Calculated properties

- initially bare anatase TiO2(101), after replacing 1.7 O per nm² by S, periodic surface cell, 1.16 nm² in area: r2SCAN+rVV10 mean Bader charge before the modification (surface Ti bonded to 1 S of the added atoms) 2.31 e, mean Bader charge after the modification (surface Ti bonded to 1 S of the added atoms) 2.21 e, mean length of the intact back bonds to O before the modification (surface Ti bonded to 1 S of the added atoms) 1.971 Å, mean length of the intact back bonds to O after the modification (surface Ti bonded to 1 S of the added atoms) 1.954 Å
- reconstructed clean β-Ga2O3(010) surface after adsorption of 14.6 H/nm², periodic surface cell, 1.37 nm² in area: r2SCAN+rVV10 (remark: a rebuilt layer, which a real surface needn't reach) mean Bader charge before the modification (surface O bonded to 1 H of the added atoms) -1.29 e, mean Bader charge after the modification (surface O bonded to 1 H of the added atoms) -1.28 e, mean length of the intact back bonds to Ga before the modification (surface O bonded to 1 H of the added atoms) 1.887 Å, mean length of the intact back bonds to Ga after the modification (surface O bonded to 1 H of the added atoms) 1.932 Å
- rearranged OH-terminated amorphous InGaZnO4 with 1.7 OH/nm² replaced by Br, periodic surface cell, 1.16 nm² in area: r2SCAN+rVV10 (remark: one patch of a glass that a learned potential made) mean Bader charge before the modification (surface Ga bonded to 1 Br of the added atoms) 1.96 e, mean Bader charge after the modification (surface Ga bonded to 1 Br of the added atoms) 1.81 e, mean length of the intact back bonds to O before the modification (surface Ga bonded to 1 Br of the added atoms) 1.857 Å, mean length of the intact back bonds to O after the modification (surface Ga bonded to 1 Br of the added atoms) 1.853 Å
- hydroxylated α-cristobalite SiO2(101) with 4.9 single silanols per nm², after adsorption of 3.7 HF per nm², periodic surface cell, 1.63 nm² in area: r2SCAN+rVV10 mean Bader charge before the modification (surface Si bonded to 1 F of the added atoms) 3.35 e, mean Bader charge after the modification (surface Si bonded to 1 F of the added atoms) 3.37 e, mean length of the intact back bonds to O before the modification (surface Si bonded to 1 F of the added atoms) 1.619 Å, mean length of the intact back bonds to O after the modification (surface Si bonded to 1 F of the added atoms) 1.606 Å
- initially bare Si0.5Ge0.5(100), with buckled dimers (p(2×2)), after adsorbing 6.5 HF per nm², periodic surface cell, 1.23 nm² in area: r2SCAN+rVV10 (remark: a rebuilt layer, which a real surface needn't reach; one random arrangement of the alloy) mean Bader charge before the modification (surface Ge bonded to 1 H of the added atoms) -0.01 e, mean Bader charge after the modification (surface Ge bonded to 1 H of the added atoms) 0.21 e, mean length of the intact back bonds to Ge, Si before the modification (surface Ge bonded to 1 H of the added atoms) 2.489 Å, mean length of the intact back bonds to Ge, Si after the modification (surface Ge bonded to 1 H of the added atoms) 2.416 Å
- initially bare InP(110), after adsorbing 4.1 F per nm², 1.47 nm² cell: r2SCAN+rVV10 (remark: a rebuilt layer, which a real surface needn't reach) mean Bader charge before the modification (lifted surface P bonded to 4 F of the added atoms) -0.82 e, mean Bader charge after the modification (lifted surface P bonded to 4 F of the added atoms) 2.58 e, mean length of the intact back bonds to In before the modification (lifted surface P bonded to 4 F of the added atoms) 2.509 Å, mean length of the intact back bonds to In after the modification (lifted surface P bonded to 4 F of the added atoms) 2.683 Å
- initially bare Al(100), after adsorbing 6.3 F per nm², 1.27 nm² cell: r2SCAN+rVV10 (remark: a rebuilt layer, which a real surface needn't reach) mean Bader charge before the modification (lifted surface Al bonded to 3 F of the added atoms) 0.00 e, mean length of the intact back bonds to Al before the modification (lifted surface Al bonded to 3 F of the added atoms) 2.820 Å, mean length of the intact back bonds to Al after the modification (lifted surface Al bonded to 3 F of the added atoms) 2.540 Å
- Ir(111), with a quarter layer of O in fcc hollows (2×2), after adsorbing 11.8 Cl per nm², 1.02 nm² cell: r2SCAN+rVV10 (remark: a rebuilt layer, which a real surface needn't reach; r2SCAN+rVV10's magnetism here may be an artefact) mean Bader charge before the modification (lifted surface Ir bonded to 4 Cl of the added atoms) -0.06 e, mean Bader charge after the modification (lifted surface Ir bonded to 4 Cl of the added atoms) 1.39 e
- pristine GaN(10-10) after adsorption of 6.1 HCl/nm², periodic surface cell, 0.99 nm² in area: r2SCAN+rVV10 mean Bader charge before the modification (surface Ga bonded to 1 Cl of the added atoms) 1.55 e, mean Bader charge after the modification (surface Ga bonded to 1 Cl of the added atoms) 1.67 e, mean length of the intact back bonds to N before the modification (surface Ga bonded to 1 Cl of the added atoms) 1.867 Å, mean length of the intact back bonds to N after the modification (surface Ga bonded to 1 Cl of the added atoms) 1.945 Å
- initially bare Ni(111), after adsorbing 9.6 Cl per nm², 0.62 nm² cell: r2SCAN+rVV10 mean Bader charge before the modification (surface Ni bonded to 1 Cl of the added atoms) -0.04 e, mean Bader charge after the modification (surface Ni bonded to 1 Cl of the added atoms) 0.18 e, mean length of the intact back bonds to Ni before the modification (surface Ni bonded to 1 Cl of the added atoms) 2.446 Å, mean length of the intact back bonds to Ni after the modification (surface Ni bonded to 1 Cl of the added atoms) 2.432 Å
- initially bare bixbyite Y2O3(111), after adsorbing 4.6 HCl per nm², 1.94 nm² cell: r2SCAN+rVV10 (remark: a rebuilt layer, which a real surface needn't reach) mean Bader charge before the modification (surface Y bonded to 1 Cl of the added atoms) 2.20 e, mean Bader charge after the modification (surface Y bonded to 1 Cl of the added atoms) 2.23 e, mean length of the intact back bonds to O before the modification (surface Y bonded to 1 Cl of the added atoms) 2.269 Å, mean length of the intact back bonds to O after the modification (surface Y bonded to 1 Cl of the added atoms) 2.327 Å
- otherwise bare In2O3(111) slab in the bixbyite structure carrying 6.8 adsorbed HBr per nm², periodic surface cell, 1.78 nm² in area: r2SCAN+rVV10 (remark: a rebuilt layer, which a real surface needn't reach) mean Bader charge before the modification (surface O bonded to 1 H of the added atoms) -1.26 e, mean Bader charge after the modification (surface O bonded to 1 H of the added atoms) -1.28 e, mean length of the intact back bonds to In before the modification (surface O bonded to 1 H of the added atoms) 2.148 Å, mean length of the intact back bonds to In after the modification (surface O bonded to 1 H of the added atoms) 2.214 Å
- fluorinated alpha-Al2O3(0001) with 15.3 bridging F/nm², following adsorption of 1.5 HF/nm², periodic surface cell, 1.37 nm² in area: r2SCAN+rVV10 (remark: a rebuilt layer, which a real surface needn't reach) mean Bader charge before the modification (lifted surface Al bonded to 1 F of the added atoms) 2.62 e, mean Bader charge after the modification (lifted surface Al bonded to 1 F of the added atoms) 2.64 e, mean length of the intact back bonds to F, O before the modification (lifted surface Al bonded to 1 F of the added atoms) 1.798 Å, mean length of the intact back bonds to F, O after the modification (lifted surface Al bonded to 1 F of the added atoms) 1.811 Å
- fluorinated m-HfO2(001), 7.6 bridging F nm⁻², after an uptake of 7.6 HF nm⁻², periodic surface cell, 1.05 nm² in area: r2SCAN+rVV10 (remark: a rebuilt layer, which a real surface needn't reach; the starting surface has a lower form) mean Bader charge before the modification (surface Hf bonded to 1 F of the added atoms) 2.76 e, mean Bader charge after the modification (surface Hf bonded to 1 F of the added atoms) 2.81 e, mean length of the intact back bonds to F, O before the modification (surface Hf bonded to 1 F of the added atoms) 2.138 Å, mean length of the intact back bonds to F, O after the modification (surface Hf bonded to 1 F of the added atoms) 2.165 Å
- Ru(10-10) slab, initially bare, with O surface coverage of 4.4 atoms per square nanometre, periodic surface cell, 0.92 nm² in area: r2SCAN+rVV10 (remark: r2SCAN+rVV10's magnetism here may be an artefact) mean Bader charge before the modification (surface Ru bonded to 1 O of the added atoms) -0.04 e, mean Bader charge after the modification (surface Ru bonded to 1 O of the added atoms) 0.28 e, mean length of the intact back bonds to Ru before the modification (surface Ru bonded to 1 O of the added atoms) 2.633 Å, mean length of the intact back bonds to Ru after the modification (surface Ru bonded to 1 O of the added atoms) 2.655 Å
- Si(111), with one Cl on each top Si atom, after adsorbing 6.9 Cl per nm², 1.15 nm² cell: r2SCAN+rVV10 (remark: a rebuilt layer, which a real surface needn't reach) mean Bader charge before the modification (surface Si bonded to 1 Cl of the added atoms) 0.03 e, mean Bader charge after the modification (surface Si bonded to 1 Cl of the added atoms) 0.54 e, mean length of the intact back bonds to Si before the modification (surface Si bonded to 1 Cl of the added atoms) 2.352 Å, mean length of the intact back bonds to Si after the modification (surface Si bonded to 1 Cl of the added atoms) 2.326 Å
- hydroxylated monoclinic ZrO2(-111), with 4.5 bridging OH per nm², after replacing 4.5 OH per nm² by Br, 1.33 nm² cell: r2SCAN+rVV10 mean Bader charge before the modification (surface Zr bonded to 1 Br of the added atoms) 2.67 e, mean Bader charge after the modification (surface Zr bonded to 1 Br of the added atoms) 2.63 e, mean length of the intact back bonds to O before the modification (surface Zr bonded to 1 Br of the added atoms) 2.169 Å, mean length of the intact back bonds to O after the modification (surface Zr bonded to 1 Br of the added atoms) 2.155 Å
- a rearranged form of hydroxylated hexagonal La2O3(0001), with OH, after adsorbing 1.7 HF per nm², 1.20 nm² cell: r2SCAN+rVV10 (remark: a rebuilt layer, which a real surface needn't reach) mean Bader charge before the modification (surface O bonded to 1 H of the added atoms) -1.34 e, mean Bader charge after the modification (surface O bonded to 1 H of the added atoms) -1.29 e, mean length of the intact back bonds to La before the modification (surface O bonded to 1 H of the added atoms) 2.308 Å, mean length of the intact back bonds to La after the modification (surface O bonded to 1 H of the added atoms) 2.527 Å
- initially bare β-Si3N4(10-10), after adsorbing 1.5 Cl per nm², 1.32 nm² cell: r2SCAN+rVV10 (remark: a rebuilt layer, which a real surface needn't reach) mean Bader charge before the modification (surface Si bonded to 1 Cl of the added atoms) 3.11 e, mean Bader charge after the modification (surface Si bonded to 1 Cl of the added atoms) 3.19 e, mean length of the intact back bonds to N before the modification (surface Si bonded to 1 Cl of the added atoms) 1.666 Å, mean length of the intact back bonds to N after the modification (surface Si bonded to 1 Cl of the added atoms) 1.720 Å
- initially clean TiN(100) after adsorption of 11.2 Br atoms per nm², periodic surface cell, 0.71 nm² in area: r2SCAN+rVV10 (remark: a rebuilt layer, which a real surface needn't reach) mean Bader charge before the modification (lifted surface Ti bonded to 5 Br of the added atoms) 1.84 e, mean Bader charge after the modification (lifted surface Ti bonded to 5 Br of the added atoms) 1.88 e
- initially bare Cu(111), after adsorbing 6.1 N per nm², 0.66 nm² cell: r2SCAN+rVV10 (remark: a rebuilt layer, which a real surface needn't reach) mean Bader charge before the modification (surface Cu bonded to 1 N of the added atoms) -0.01 e, mean Bader charge after the modification (surface Cu bonded to 1 N of the added atoms) 0.21 e, mean length of the intact back bonds to Cu before the modification (surface Cu bonded to 1 N of the added atoms) 2.513 Å, mean length of the intact back bonds to Cu after the modification (surface Cu bonded to 1 N of the added atoms) 2.552 Å
- wurtzite ZnO(10-10) (initially clean) at a coverage of 0.7 HCl/nm², periodic surface cell, 1.34 nm² in area: r2SCAN+rVV10 mean Bader charge before the modification (surface O bonded to 1 H of the added atoms) -1.24 e, mean Bader charge after the modification (surface O bonded to 1 H of the added atoms) -1.25 e, mean length of the intact back bonds to Zn before the modification (surface O bonded to 1 H of the added atoms) 1.884 Å, mean length of the intact back bonds to Zn after the modification (surface O bonded to 1 H of the added atoms) 2.043 Å
- Rh(100) slab, initially bare, with O surface coverage of 3.5 atoms per square nanometre, periodic surface cell, 1.15 nm² in area: r2SCAN+rVV10 (remark: its electronic state is in doubt) mean Bader charge before the modification (surface Rh bonded to 1 O of the added atoms) -0.04 e, mean Bader charge after the modification (surface Rh bonded to 1 O of the added atoms) 0.17 e, mean length of the intact back bonds to Rh before the modification (surface Rh bonded to 1 O of the added atoms) 2.650 Å, mean length of the intact back bonds to Rh after the modification (surface Rh bonded to 1 O of the added atoms) 2.666 Å
- AlN(10-10), with one OH on each top Al and one H on each top N, after replacing 2.2 OH per nm² by F, 0.93 nm² cell: r2SCAN+rVV10 (remark: the starting surface has a lower form) mean Bader charge before the modification (surface Al bonded to 1 F of the added atoms) 2.52 e, mean Bader charge after the modification (surface Al bonded to 1 F of the added atoms) 2.53 e, mean length of the intact back bonds to N before the modification (surface Al bonded to 1 F of the added atoms) 1.893 Å, mean length of the intact back bonds to N after the modification (surface Al bonded to 1 F of the added atoms) 1.886 Å